Relaxed structures from a DFT study of the etch step *TiF2 + HF(g) → *TiF2-F + H (on 1 F) (HF splitting its H-F bond; once the site has reacted with 2 HF) on bare anatase TiO2(001)

They can include metastable forms and reference structures, such as a clean host or a free molecule. Learned potentials proposed many of the starting structures, and made any amorphous part.

A slab (F2H2O72Ti36), relaxed in r2SCAN+rVV10 with the first 54 atoms held:
112
Lattice="11.3252 0 0 0 11.3252 0 0 0 22.5" pbc="T T F"
O 3.769 2.027 6
O 7.544 2.027 6
O 11.319 2.027 6
O 3.769 5.802 6
O 7.544 5.802 6
O 11.319 5.802 6
O 3.769 9.577 6
O 7.544 9.577 6
O 11.319 9.577 6
Ti 3.769 3.681 6.552
Ti 7.544 3.681 6.552
Ti 11.319 3.681 6.552
Ti 3.769 7.456 6.552
Ti 7.544 7.456 6.552
Ti 11.319 7.456 6.552
Ti 3.769 11.231 6.552
Ti 7.544 11.231 6.552
Ti 11.319 11.231 6.552
O 1.882 0.134 6.915
O 5.657 0.134 6.915
O 9.432 0.134 6.915
O 1.882 3.909 6.915
O 5.657 3.909 6.915
O 9.432 3.909 6.915
O 1.882 7.684 6.915
O 5.657 7.684 6.915
O 9.432 7.684 6.915
O 3.769 3.637 8.476
O 7.544 3.637 8.476
O 11.319 3.637 8.476
O 3.769 7.412 8.476
O 7.544 7.412 8.476
O 11.319 7.412 8.476
O 3.769 11.187 8.476
O 7.544 11.187 8.476
O 11.319 11.187 8.476
Ti 1.881 3.761 8.87
Ti 5.657 3.761 8.87
Ti 9.432 3.761 8.87
Ti 1.881 7.536 8.87
Ti 5.657 7.536 8.87
Ti 9.432 7.536 8.87
Ti 1.881 11.311 8.87
Ti 5.657 11.311 8.87
Ti 9.432 11.311 8.87
O 1.881 1.839 9.29
O 5.657 1.839 9.29
O 9.432 1.839 9.29
O 1.881 5.614 9.29
O 5.657 5.614 9.29
O 9.432 5.614 9.29
O 1.881 9.389 9.29
O 5.657 9.389 9.29
O 9.432 9.389 9.29
O 1.945 7.51 10.847
O 9.413 11.276 10.84
O 1.834 3.731 10.87
O 5.66 3.723 10.861
O 9.479 3.726 10.875
O 5.671 7.5 10.864
O 9.369 7.514 10.85
O 1.897 11.273 10.853
O 5.666 11.283 10.856
Ti 1.926 9.399 11.245
Ti 9.399 9.41 11.238
Ti 1.833 1.859 11.27
Ti 5.656 1.877 11.284
Ti 9.474 1.856 11.261
Ti 1.826 5.636 11.291
Ti 5.662 5.648 11.292
Ti 9.492 5.641 11.291
Ti 5.667 9.427 11.269
O 11.313 1.735 11.635
O 11.321 5.752 11.625
O 11.316 9.305 11.604
O 3.757 1.772 11.681
O 7.559 1.775 11.696
O 3.773 5.515 11.688
O 7.55 5.505 11.687
O 3.79 9.314 11.657
O 7.545 9.325 11.674
O 5.65 1.962 13.249
O 1.867 5.786 13.249
O 9.446 5.797 13.248
O 1.886 9.519 13.199
O 5.657 9.576 13.231
O 9.454 9.642 13.216
O 9.483 1.821 13.279
O 1.838 1.93 13.253
O 5.666 5.758 13.266
F 11.287 3.819 13.384
Ti 11.301 9.397 13.469
Ti 3.753 1.781 13.587
Ti 7.538 1.764 13.603
Ti 3.759 5.527 13.583
Ti 7.565 5.517 13.582
Ti 3.784 9.328 13.59
Ti 7.539 9.374 13.607
Ti 11.295 1.948 13.708
Ti 11.321 5.915 13.786
O 3.742 3.85 14.106
O 7.592 3.838 14.097
O 3.78 7.679 14.126
O 7.567 7.726 14.132
O 11.308 7.734 14.119
O 3.699 0.112 14.159
O 7.522 0.109 14.178
O 0.22 11.276 14.193
H 1.172 11.288 14.397
F 0.005 2.362 15.461
O 0.002 5.322 15.473
H 0.007 4.378 15.691

A slab (F2H2O72Ti36), relaxed in r2SCAN+rVV10 with the first 54 atoms held:
112
Lattice="11.3252 0 0 0 11.3252 0 0 0 22.5" pbc="T T F"
O 3.769 2.027 6
O 7.544 2.027 6
O 11.319 2.027 6
O 3.769 5.802 6
O 7.544 5.802 6
O 11.319 5.802 6
O 3.769 9.577 6
O 7.544 9.577 6
O 11.319 9.577 6
Ti 3.769 3.681 6.552
Ti 7.544 3.681 6.552
Ti 11.319 3.681 6.552
Ti 3.769 7.456 6.552
Ti 7.544 7.456 6.552
Ti 11.319 7.456 6.552
Ti 3.769 11.231 6.552
Ti 7.544 11.231 6.552
Ti 11.319 11.231 6.552
O 1.882 0.134 6.915
O 5.657 0.134 6.915
O 9.432 0.134 6.915
O 1.882 3.909 6.915
O 5.657 3.909 6.915
O 9.432 3.909 6.915
O 1.882 7.684 6.915
O 5.657 7.684 6.915
O 9.432 7.684 6.915
O 3.769 3.637 8.476
O 7.544 3.637 8.476
O 11.319 3.637 8.476
O 3.769 7.412 8.476
O 7.544 7.412 8.476
O 11.319 7.412 8.476
O 3.769 11.187 8.476
O 7.544 11.187 8.476
O 11.319 11.187 8.476
Ti 1.881 3.761 8.87
Ti 5.657 3.761 8.87
Ti 9.432 3.761 8.87
Ti 1.881 7.536 8.87
Ti 5.657 7.536 8.87
Ti 9.432 7.536 8.87
Ti 1.881 11.311 8.87
Ti 5.657 11.311 8.87
Ti 9.432 11.311 8.87
O 1.881 1.839 9.29
O 5.657 1.839 9.29
O 9.432 1.839 9.29
O 1.881 5.614 9.29
O 5.657 5.614 9.29
O 9.432 5.614 9.29
O 1.881 9.389 9.29
O 5.657 9.389 9.29
O 9.432 9.389 9.29
O 1.945 7.509 10.846
O 9.416 11.277 10.842
O 1.841 3.731 10.87
O 5.66 3.723 10.863
O 9.472 3.727 10.875
O 5.673 7.5 10.863
O 9.37 7.514 10.85
O 1.894 11.274 10.856
O 5.666 11.283 10.857
Ti 1.932 9.399 11.241
Ti 9.396 9.411 11.233
Ti 1.823 1.86 11.275
Ti 5.656 1.877 11.288
Ti 9.482 1.858 11.267
Ti 1.823 5.635 11.289
Ti 5.662 5.649 11.293
Ti 9.496 5.64 11.288
Ti 5.669 9.427 11.266
O 11.312 1.754 11.635
O 11.321 5.736 11.604
O 11.317 9.305 11.59
O 3.755 1.769 11.687
O 7.559 1.772 11.701
O 3.773 5.519 11.69
O 7.55 5.508 11.689
O 3.793 9.313 11.654
O 7.545 9.325 11.673
O 1.889 9.493 13.192
O 5.658 9.571 13.231
O 9.455 9.634 13.213
O 9.486 1.833 13.283
O 1.832 1.937 13.261
O 5.648 1.955 13.255
O 1.858 5.786 13.252
O 5.667 5.763 13.268
O 9.455 5.794 13.251
Ti 11.301 9.395 13.448
F 11.291 3.836 13.512
Ti 3.748 1.776 13.587
Ti 7.541 1.762 13.603
Ti 3.758 5.528 13.582
Ti 7.566 5.517 13.58
Ti 3.785 9.326 13.589
Ti 7.539 9.376 13.606
Ti 11.294 1.956 13.755
Ti 11.321 5.915 13.804
O 7.586 3.839 14.093
O 3.746 3.852 14.101
O 3.78 7.678 14.138
O 7.573 7.73 14.143
O 11.307 7.726 14.117
O 3.689 0.1 14.152
O 7.528 0.103 14.177
O 0.231 11.247 14.151
H 1.184 11.268 14.348
F 11.316 2.179 15.507
O 11.323 5.442 15.547
H 11.315 6.125 16.225

A slab (F3H3O72Ti36), relaxed in r2SCAN+rVV10 with the first 54 atoms held:
114
Lattice="11.3252 0 0 0 11.3252 0 0 0 25" pbc="T T F"
O 3.769 2.027 6
O 7.544 2.027 6
O 11.319 2.027 6
O 3.769 5.802 6
O 7.544 5.802 6
O 11.319 5.802 6
O 3.769 9.577 6
O 7.544 9.577 6
O 11.319 9.577 6
Ti 3.769 3.681 6.552
Ti 7.544 3.681 6.552
Ti 11.319 3.681 6.552
Ti 3.769 7.456 6.552
Ti 7.544 7.456 6.552
Ti 11.319 7.456 6.552
Ti 3.769 11.231 6.552
Ti 7.544 11.231 6.552
Ti 11.319 11.231 6.552
O 1.882 0.134 6.915
O 5.657 0.134 6.915
O 9.432 0.134 6.915
O 1.882 3.909 6.915
O 5.657 3.909 6.915
O 9.432 3.909 6.915
O 1.882 7.684 6.915
O 5.657 7.684 6.915
O 9.432 7.684 6.915
O 3.769 3.637 8.476
O 7.544 3.637 8.476
O 11.319 3.637 8.476
O 3.769 7.412 8.476
O 7.544 7.412 8.476
O 11.319 7.412 8.476
O 3.769 11.187 8.476
O 7.544 11.187 8.476
O 11.319 11.187 8.476
Ti 1.881 3.761 8.87
Ti 5.657 3.761 8.87
Ti 9.432 3.761 8.87
Ti 1.881 7.536 8.87
Ti 5.657 7.536 8.87
Ti 9.432 7.536 8.87
Ti 1.881 11.311 8.87
Ti 5.657 11.311 8.87
Ti 9.432 11.311 8.87
O 1.881 1.839 9.29
O 5.657 1.839 9.29
O 9.432 1.839 9.29
O 1.881 5.614 9.29
O 5.657 5.614 9.29
O 9.432 5.614 9.29
O 1.881 9.389 9.29
O 5.657 9.389 9.29
O 9.432 9.389 9.29
O 1.915 7.512 10.844
O 9.416 11.284 10.84
O 1.844 3.726 10.874
O 5.657 3.721 10.865
O 9.483 3.715 10.877
O 5.699 7.504 10.855
O 9.381 7.514 10.854
O 1.909 11.276 10.852
O 5.657 11.286 10.86
Ti 1.925 9.395 11.242
Ti 9.397 9.408 11.236
Ti 1.903 1.855 11.273
Ti 5.623 1.881 11.301
Ti 9.447 1.855 11.262
Ti 1.836 5.633 11.291
Ti 9.494 5.64 11.293
Ti 5.663 5.651 11.29
Ti 5.672 9.423 11.265
O 11.319 5.719 11.631
O 3.79 9.284 11.645
O 11.316 9.321 11.597
O 11.311 1.737 11.68
O 3.767 1.793 11.716
O 7.554 1.779 11.722
O 7.563 5.49 11.68
O 3.777 5.563 11.662
O 7.55 9.334 11.666
O 1.867 1.867 13.216
O 1.859 5.811 13.233
O 5.687 5.802 13.244
O 1.882 9.517 13.195
O 5.665 9.539 13.219
O 9.454 9.65 13.207
O 9.482 1.821 13.322
O 5.626 1.944 13.29
O 9.452 5.791 13.252
F 11.278 3.796 13.459
Ti 11.302 9.402 13.461
Ti 7.511 1.761 13.621
Ti 11.298 1.919 13.62
Ti 7.568 5.515 13.574
Ti 3.769 5.595 13.578
Ti 3.788 9.313 13.574
Ti 7.544 9.372 13.606
Ti 3.737 1.723 13.719
Ti 0.004 5.929 13.779
O 3.751 0.008 14.091
O 7.581 3.835 14.098
O 3.769 3.944 14.062
O 7.59 7.729 14.134
O 11.293 7.743 14.111
O 7.515 0.101 14.19
O 3.776 7.677 14.167
O 0.178 11.275 14.222
H 1.108 11.288 14.503
F 0.514 2.319 15.443
O 0.057 5.367 15.483
H 1.889 2.185 15.624
F 2.868 1.989 15.673
H 0.143 4.429 15.705

A slab (F3H3O72Ti36), relaxed in r2SCAN+rVV10 with the first 54 atoms held:
114
Lattice="11.3252 0 0 0 11.3252 0 0 0 25" pbc="T T F"
O 3.769 2.027 6
O 7.544 2.027 6
O 11.319 2.027 6
O 3.769 5.802 6
O 7.544 5.802 6
O 11.319 5.802 6
O 3.769 9.577 6
O 7.544 9.577 6
O 11.319 9.577 6
Ti 3.769 3.681 6.552
Ti 7.544 3.681 6.552
Ti 11.319 3.681 6.552
Ti 3.769 7.456 6.552
Ti 7.544 7.456 6.552
Ti 11.319 7.456 6.552
Ti 3.769 11.231 6.552
Ti 7.544 11.231 6.552
Ti 11.319 11.231 6.552
O 1.882 0.134 6.915
O 5.657 0.134 6.915
O 9.432 0.134 6.915
O 1.882 3.909 6.915
O 5.657 3.909 6.915
O 9.432 3.909 6.915
O 1.882 7.684 6.915
O 5.657 7.684 6.915
O 9.432 7.684 6.915
O 3.769 3.637 8.476
O 7.544 3.637 8.476
O 11.319 3.637 8.476
O 3.769 7.412 8.476
O 7.544 7.412 8.476
O 11.319 7.412 8.476
O 3.769 11.187 8.476
O 7.544 11.187 8.476
O 11.319 11.187 8.476
Ti 1.881 3.761 8.87
Ti 5.657 3.761 8.87
Ti 9.432 3.761 8.87
Ti 1.881 7.536 8.87
Ti 5.657 7.536 8.87
Ti 9.432 7.536 8.87
Ti 1.881 11.311 8.87
Ti 5.657 11.311 8.87
Ti 9.432 11.311 8.87
O 1.881 1.839 9.29
O 5.657 1.839 9.29
O 9.432 1.839 9.29
O 1.881 5.614 9.29
O 5.657 5.614 9.29
O 9.432 5.614 9.29
O 1.881 9.389 9.29
O 5.657 9.389 9.29
O 9.432 9.389 9.29
O 1.914 7.512 10.843
O 9.424 11.285 10.842
O 1.851 3.726 10.874
O 5.656 3.72 10.868
O 9.477 3.715 10.876
O 5.7 7.504 10.854
O 9.38 7.514 10.854
O 1.903 11.276 10.854
O 5.656 11.286 10.861
Ti 1.928 9.396 11.238
Ti 9.395 9.408 11.231
Ti 1.9 1.857 11.278
Ti 5.622 1.881 11.304
Ti 9.457 1.856 11.268
Ti 1.831 5.633 11.289
Ti 9.497 5.638 11.289
Ti 5.662 5.652 11.291
Ti 5.672 9.423 11.262
O 11.318 5.705 11.606
O 3.79 9.284 11.643
O 11.316 9.317 11.587
O 3.768 1.791 11.719
O 7.556 1.776 11.727
O 11.313 1.759 11.696
O 7.562 5.493 11.68
O 3.775 5.569 11.663
O 7.549 9.337 11.665
O 1.868 1.866 13.219
O 1.847 5.808 13.237
O 5.687 5.809 13.244
O 1.881 9.504 13.193
O 5.665 9.531 13.219
O 9.454 9.634 13.204
O 9.486 1.831 13.331
O 5.626 1.935 13.295
O 9.46 5.786 13.251
Ti 11.301 9.393 13.446
Ti 7.515 1.757 13.621
F 11.291 3.808 13.565
Ti 7.566 5.515 13.571
Ti 3.767 5.598 13.576
Ti 3.787 9.312 13.573
Ti 7.544 9.372 13.605
Ti 3.737 1.715 13.726
Ti 11.302 1.926 13.656
Ti 0 5.918 13.797
O 7.574 3.837 14.092
O 3.777 3.95 14.052
O 7.595 7.729 14.144
O 11.296 7.73 14.114
O 3.748 11.321 14.091
O 7.522 0.092 14.187
O 3.77 7.679 14.18
O 0.161 11.247 14.198
H 1.079 11.269 14.512
F 0.555 2.168 15.462
O 0.015 5.45 15.546
H 1.902 2.144 15.63
F 2.903 2 15.665
H 0.024 6.146 16.21

A slab (F3H3O72Ti36), relaxed in r2SCAN+rVV10 with the first 54 atoms held:
114
Lattice="11.3252 0 0 0 11.3252 0 0 0 25" pbc="T T F"
O 3.769 2.027 6
O 7.544 2.027 6
O 11.319 2.027 6
O 3.769 5.802 6
O 7.544 5.802 6
O 11.319 5.802 6
O 3.769 9.577 6
O 7.544 9.577 6
O 11.319 9.577 6
Ti 3.769 3.681 6.552
Ti 7.544 3.681 6.552
Ti 11.319 3.681 6.552
Ti 3.769 7.456 6.552
Ti 7.544 7.456 6.552
Ti 11.319 7.456 6.552
Ti 3.769 11.231 6.552
Ti 7.544 11.231 6.552
Ti 11.319 11.231 6.552
O 1.882 0.134 6.915
O 5.657 0.134 6.915
O 9.432 0.134 6.915
O 1.882 3.909 6.915
O 5.657 3.909 6.915
O 9.432 3.909 6.915
O 1.882 7.684 6.915
O 5.657 7.684 6.915
O 9.432 7.684 6.915
O 3.769 3.637 8.476
O 7.544 3.637 8.476
O 11.319 3.637 8.476
O 3.769 7.412 8.476
O 7.544 7.412 8.476
O 11.319 7.412 8.476
O 3.769 11.187 8.476
O 7.544 11.187 8.476
O 11.319 11.187 8.476
Ti 1.881 3.761 8.87
Ti 5.657 3.761 8.87
Ti 9.432 3.761 8.87
Ti 1.881 7.536 8.87
Ti 5.657 7.536 8.87
Ti 9.432 7.536 8.87
Ti 1.881 11.311 8.87
Ti 5.657 11.311 8.87
Ti 9.432 11.311 8.87
O 1.881 1.839 9.29
O 5.657 1.839 9.29
O 9.432 1.839 9.29
O 1.881 5.614 9.29
O 5.657 5.614 9.29
O 9.432 5.614 9.29
O 1.881 9.389 9.29
O 5.657 9.389 9.29
O 9.432 9.389 9.29
O 1.933 7.511 10.843
O 9.404 11.277 10.838
O 1.852 3.731 10.874
O 5.645 3.724 10.863
O 9.475 3.725 10.874
O 5.685 7.501 10.861
O 9.372 7.513 10.854
O 1.895 11.273 10.856
O 5.661 11.282 10.858
Ti 1.915 9.398 11.241
Ti 9.398 9.412 11.235
Ti 1.814 1.86 11.279
Ti 5.653 1.878 11.287
Ti 9.474 1.857 11.264
Ti 1.819 5.635 11.289
Ti 5.676 5.648 11.288
Ti 9.499 5.639 11.294
Ti 5.674 9.425 11.264
O 11.31 1.742 11.631
O 11.322 5.73 11.616
O 11.313 9.314 11.595
O 3.75 1.755 11.692
O 7.544 1.779 11.7
O 7.559 5.5 11.688
O 3.78 5.555 11.687
O 3.791 9.304 11.651
O 7.543 9.327 11.674
O 1.867 5.807 13.239
O 1.891 9.483 13.194
O 5.653 9.557 13.231
O 9.449 9.655 13.21
O 9.471 1.819 13.261
O 1.835 1.935 13.276
O 5.632 1.972 13.262
O 5.68 5.765 13.258
O 9.458 5.775 13.262
F 11.317 3.812 13.45
Ti 11.293 9.397 13.465
Ti 3.743 1.738 13.581
Ti 7.531 1.767 13.607
Ti 7.578 5.509 13.585
Ti 3.773 5.628 13.568
Ti 3.782 9.312 13.567
Ti 7.541 9.374 13.608
Ti 11.272 1.945 13.755
Ti 0.011 5.911 13.814
O 3.695 0.061 14.115
O 7.584 3.831 14.094
O 3.786 7.639 14.114
O 7.579 7.727 14.129
O 11.278 7.743 14.104
O 7.509 0.109 14.174
O 3.719 3.93 14.163
O 0.246 11.261 14.17
H 1.199 11.276 14.36
H 2.767 3.772 15.269
F 11.081 2.22 15.486
O 0.158 5.4 15.499
H 0.644 4.613 15.817
F 2.132 3.568 15.997

A slab (F3H3O72Ti36), relaxed in r2SCAN+rVV10 with the first 54 atoms held:
114
Lattice="11.3252 0 0 0 11.3252 0 0 0 25" pbc="T T F"
O 3.769 2.027 6
O 7.544 2.027 6
O 11.319 2.027 6
O 3.769 5.802 6
O 7.544 5.802 6
O 11.319 5.802 6
O 3.769 9.577 6
O 7.544 9.577 6
O 11.319 9.577 6
Ti 3.769 3.681 6.552
Ti 7.544 3.681 6.552
Ti 11.319 3.681 6.552
Ti 3.769 7.456 6.552
Ti 7.544 7.456 6.552
Ti 11.319 7.456 6.552
Ti 3.769 11.231 6.552
Ti 7.544 11.231 6.552
Ti 11.319 11.231 6.552
O 1.882 0.134 6.915
O 5.657 0.134 6.915
O 9.432 0.134 6.915
O 1.882 3.909 6.915
O 5.657 3.909 6.915
O 9.432 3.909 6.915
O 1.882 7.684 6.915
O 5.657 7.684 6.915
O 9.432 7.684 6.915
O 3.769 3.637 8.476
O 7.544 3.637 8.476
O 11.319 3.637 8.476
O 3.769 7.412 8.476
O 7.544 7.412 8.476
O 11.319 7.412 8.476
O 3.769 11.187 8.476
O 7.544 11.187 8.476
O 11.319 11.187 8.476
Ti 1.881 3.761 8.87
Ti 5.657 3.761 8.87
Ti 9.432 3.761 8.87
Ti 1.881 7.536 8.87
Ti 5.657 7.536 8.87
Ti 9.432 7.536 8.87
Ti 1.881 11.311 8.87
Ti 5.657 11.311 8.87
Ti 9.432 11.311 8.87
O 1.881 1.839 9.29
O 5.657 1.839 9.29
O 9.432 1.839 9.29
O 1.881 5.614 9.29
O 5.657 5.614 9.29
O 9.432 5.614 9.29
O 1.881 9.389 9.29
O 5.657 9.389 9.29
O 9.432 9.389 9.29
O 9.406 7.516 10.844
O 1.828 3.725 10.872
O 5.648 3.729 10.856
O 9.491 3.73 10.871
O 1.949 7.519 10.851
O 5.626 7.503 10.857
O 1.894 11.271 10.855
O 5.738 11.282 10.873
O 9.338 11.275 10.854
Ti 9.367 9.402 11.239
Ti 9.433 1.846 11.276
Ti 1.826 1.855 11.286
Ti 5.704 1.871 11.3
Ti 1.831 5.635 11.28
Ti 5.626 5.637 11.263
Ti 9.52 5.627 11.264
Ti 1.928 9.404 11.26
Ti 5.696 9.421 11.271
O 7.547 5.582 11.635
O 0.009 5.751 11.61
O 11.298 9.342 11.619
O 11.296 1.717 11.65
O 3.767 1.759 11.689
O 7.562 1.927 11.731
O 3.755 5.513 11.674
O 7.542 9.235 11.69
O 3.807 9.355 11.68
O 5.651 5.723 13.223
O 1.865 5.774 13.247
O 9.458 5.757 13.209
O 1.879 9.494 13.213
O 9.395 9.562 13.246
O 9.444 1.831 13.289
O 1.837 1.902 13.262
O 5.67 1.981 13.255
O 5.717 9.505 13.267
F 11.285 3.804 13.369
Ti 7.56 5.664 13.498
Ti 11.282 9.377 13.474
Ti 3.765 1.763 13.578
Ti 3.748 5.518 13.581
Ti 3.796 9.325 13.6
Ti 11.273 1.93 13.703
Ti 7.538 2.26 13.74
Ti 7.54 9.085 13.699
Ti 0.002 5.886 13.78
O 3.736 0.08 14.131
O 3.736 3.844 14.09
O 3.786 7.665 14.116
O 11.295 7.708 14.101
O 7.592 3.991 14.222
O 7.556 7.414 14.201
O 0.175 11.256 14.195
H 1.116 11.273 14.441
O 7.513 1.344 15.248
F 7.566 10.034 15.239
H 7.53 0.387 15.43
F 0.024 2.355 15.449
O 0 5.302 15.465
H 11.322 4.364 15.709

A slab (F3H3O72Ti36), relaxed in r2SCAN+rVV10 with the first 54 atoms held:
114
Lattice="11.3252 0 0 0 11.3252 0 0 0 25" pbc="T T F"
O 3.769 2.027 6
O 7.544 2.027 6
O 11.319 2.027 6
O 3.769 5.802 6
O 7.544 5.802 6
O 11.319 5.802 6
O 3.769 9.577 6
O 7.544 9.577 6
O 11.319 9.577 6
Ti 3.769 3.681 6.552
Ti 7.544 3.681 6.552
Ti 11.319 3.681 6.552
Ti 3.769 7.456 6.552
Ti 7.544 7.456 6.552
Ti 11.319 7.456 6.552
Ti 3.769 11.231 6.552
Ti 7.544 11.231 6.552
Ti 11.319 11.231 6.552
O 1.882 0.134 6.915
O 5.657 0.134 6.915
O 9.432 0.134 6.915
O 1.882 3.909 6.915
O 5.657 3.909 6.915
O 9.432 3.909 6.915
O 1.882 7.684 6.915
O 5.657 7.684 6.915
O 9.432 7.684 6.915
O 3.769 3.637 8.476
O 7.544 3.637 8.476
O 11.319 3.637 8.476
O 3.769 7.412 8.476
O 7.544 7.412 8.476
O 11.319 7.412 8.476
O 3.769 11.187 8.476
O 7.544 11.187 8.476
O 11.319 11.187 8.476
Ti 1.881 3.761 8.87
Ti 5.657 3.761 8.87
Ti 9.432 3.761 8.87
Ti 1.881 7.536 8.87
Ti 5.657 7.536 8.87
Ti 9.432 7.536 8.87
Ti 1.881 11.311 8.87
Ti 5.657 11.311 8.87
Ti 9.432 11.311 8.87
O 1.881 1.839 9.29
O 5.657 1.839 9.29
O 9.432 1.839 9.29
O 1.881 5.614 9.29
O 5.657 5.614 9.29
O 9.432 5.614 9.29
O 1.881 9.389 9.29
O 5.657 9.389 9.29
O 9.432 9.389 9.29
O 1.807 3.713 10.871
O 5.659 3.718 10.853
O 9.509 3.713 10.871
O 1.907 7.516 10.865
O 5.659 7.5 10.867
O 9.409 7.516 10.865
O 1.944 11.284 10.853
O 5.658 11.284 10.865
O 9.372 11.284 10.853
Ti 1.978 1.888 11.242
Ti 9.338 1.889 11.243
Ti 5.658 1.876 11.274
Ti 1.83 5.662 11.286
Ti 5.658 5.652 11.284
Ti 9.486 5.663 11.286
Ti 1.84 9.411 11.296
Ti 5.658 9.425 11.299
Ti 9.477 9.413 11.296
H 11.32 0.538 11.479
O 11.321 1.511 11.539
O 11.321 5.692 11.591
O 11.321 9.466 11.599
O 3.778 1.793 11.679
O 7.538 1.792 11.679
O 3.771 5.496 11.671
O 7.546 5.496 11.672
O 3.777 9.303 11.698
O 7.539 9.303 11.698
O 1.827 1.939 13.207
O 9.489 1.939 13.207
O 5.658 1.976 13.233
O 1.874 5.694 13.227
O 5.658 5.723 13.247
O 9.442 5.694 13.228
F 11.32 3.756 13.295
O 1.864 9.516 13.256
O 5.658 9.542 13.276
O 9.452 9.516 13.255
Ti 3.771 1.798 13.632
Ti 7.546 1.798 13.632
Ti 3.761 5.508 13.578
Ti 7.556 5.508 13.578
Ti 3.758 9.277 13.597
Ti 7.558 9.277 13.597
Ti 11.321 1.939 13.723
Ti 11.321 5.78 13.733
F 11.321 0.07 13.812
Ti 11.32 9.337 13.828
O 11.321 7.563 13.898
O 3.759 7.605 14.1
O 7.557 7.606 14.101
O 3.754 0.156 14.168
O 7.563 0.156 14.169
O 3.75 3.837 14.153
O 7.567 3.837 14.153
F 11.32 2.252 15.468
O 11.321 5.266 15.46
O 11.316 9.584 15.625
H 11.32 4.355 15.78
H 11.312 8.811 16.199

A slab (F3H3O72Ti36), relaxed in r2SCAN+rVV10 with the first 54 atoms held:
114
Lattice="11.3252 0 0 0 11.3252 0 0 0 25" pbc="T T F"
O 3.769 2.027 6
O 7.544 2.027 6
O 11.319 2.027 6
O 3.769 5.802 6
O 7.544 5.802 6
O 11.319 5.802 6
O 3.769 9.577 6
O 7.544 9.577 6
O 11.319 9.577 6
Ti 3.769 3.681 6.552
Ti 7.544 3.681 6.552
Ti 11.319 3.681 6.552
Ti 3.769 7.456 6.552
Ti 7.544 7.456 6.552
Ti 11.319 7.456 6.552
Ti 3.769 11.231 6.552
Ti 7.544 11.231 6.552
Ti 11.319 11.231 6.552
O 1.882 0.134 6.915
O 5.657 0.134 6.915
O 9.432 0.134 6.915
O 1.882 3.909 6.915
O 5.657 3.909 6.915
O 9.432 3.909 6.915
O 1.882 7.684 6.915
O 5.657 7.684 6.915
O 9.432 7.684 6.915
O 3.769 3.637 8.476
O 7.544 3.637 8.476
O 11.319 3.637 8.476
O 3.769 7.412 8.476
O 7.544 7.412 8.476
O 11.319 7.412 8.476
O 3.769 11.187 8.476
O 7.544 11.187 8.476
O 11.319 11.187 8.476
Ti 1.881 3.761 8.87
Ti 5.657 3.761 8.87
Ti 9.432 3.761 8.87
Ti 1.881 7.536 8.87
Ti 5.657 7.536 8.87
Ti 9.432 7.536 8.87
Ti 1.881 11.311 8.87
Ti 5.657 11.311 8.87
Ti 9.432 11.311 8.87
O 1.881 1.839 9.29
O 5.657 1.839 9.29
O 9.432 1.839 9.29
O 1.881 5.614 9.29
O 5.657 5.614 9.29
O 9.432 5.614 9.29
O 1.881 9.389 9.29
O 5.657 9.389 9.29
O 9.432 9.389 9.29
O 1.821 3.717 10.871
O 5.659 3.718 10.855
O 9.496 3.717 10.871
O 1.908 7.513 10.864
O 5.659 7.499 10.868
O 9.409 7.513 10.864
O 1.919 11.284 10.857
O 5.659 11.283 10.862
O 9.399 11.284 10.857
Ti 1.984 1.894 11.239
Ti 9.334 1.896 11.24
Ti 5.659 1.876 11.274
Ti 1.824 5.663 11.292
Ti 5.659 5.652 11.288
Ti 9.493 5.665 11.292
Ti 1.844 9.409 11.295
Ti 5.659 9.425 11.294
Ti 9.475 9.411 11.295
H 11.32 0.602 11.455
O 11.321 1.576 11.509
O 11.321 5.664 11.588
O 11.321 9.421 11.613
O 3.781 1.783 11.679
O 7.536 1.782 11.679
O 3.769 5.498 11.678
O 7.548 5.498 11.678
O 3.779 9.303 11.693
O 7.538 9.303 11.693
O 1.826 1.953 13.2
O 5.659 1.97 13.235
O 9.491 1.951 13.2
O 1.867 5.694 13.238
O 9.45 5.696 13.238
O 5.659 5.719 13.25
O 1.875 9.502 13.25
O 5.658 9.547 13.273
O 9.443 9.502 13.25
F 11.32 3.765 13.52
F 11.321 0.041 13.568
Ti 3.771 1.799 13.632
Ti 7.548 1.798 13.632
Ti 3.759 5.505 13.579
Ti 7.558 5.504 13.58
Ti 3.763 9.272 13.595
Ti 7.554 9.273 13.596
Ti 11.322 1.917 13.718
Ti 11.321 5.795 13.785
Ti 11.321 9.343 13.789
O 11.321 7.566 13.924
O 3.767 7.602 14.1
O 7.55 7.603 14.101
O 3.743 0.159 14.175
O 7.574 0.158 14.175
O 3.753 3.832 14.15
O 7.565 3.832 14.15
F 11.322 1.806 15.477
O 11.321 5.397 15.552
O 11.321 9.721 15.56
H 11.32 10.623 15.902
H 11.319 6.106 16.203
